Task: estimate the r²SCAN result for Li2ZnNb4O12 in P1.
Answer: enthalpy of formation -2.69 eV/atom

Task: estimate the r²SCAN result for ZrNb4 in C2/m.
Answer: enthalpy of formation 0.06 eV/atom

Task: estimate the r²SCAN result for SrRh2Ga2 in Fddd.
Answer: enthalpy of formation -0.77 eV/atom

Task: estimate the r²SCAN result for Sm4Ni3Rh in Pmm2.
Answer: enthalpy of formation -0.45 eV/atom

Task: estimate the r²SCAN result for La6UO12 in R-3.
Answer: enthalpy of formation -3.73 eV/atom

Q: What does r²SCAN+rVV10 give for TiNb2C3 in P-3m1?
A: The enthalpy of formation is -0.80 eV/atom.

Q: What does r²SCAN give for Sc2RhAl in Fm-3m?
A: The enthalpy of formation is -0.71 eV/atom.

Q: What does r²SCAN give for NbReSi in Ima2?
A: The enthalpy of formation is -0.57 eV/atom.

Task: estimate the r²SCANh result for Ba3HfNb4O15 in P4bm.
Answer: enthalpy of formation -3.23 eV/atom

Task: estimate the HSE result for Sc2TeSe2 in Immm.
Answer: enthalpy of formation -1.74 eV/atom

Task: estimate the r²SCAN result for olivine LiScGeO4.
Answer: enthalpy of formation -2.69 eV/atom

Q: What does r²SCAN give for DyZn in Pm-3m?
A: The enthalpy of formation is -0.39 eV/atom.

Task: estimate the r²SCAN result for AlB in R-3m.
Answer: enthalpy of formation 0.00 eV/atom

Q: What does r²SCAN+U give for Sr2Pb2CuFeO6 in Pnc2?
A: The enthalpy of formation is -1.94 eV/atom.

Q: What does r²SCAN give for Cd3SeS2 in Imm2?
A: The enthalpy of formation is -0.79 eV/atom.

Task: estimate the r²SCAN result for W5Si3-type Cr5Si3.
Answer: enthalpy of formation -0.19 eV/atom
In the lab, it shows a formation enthalpy of -0.347 eV/atom (298 K).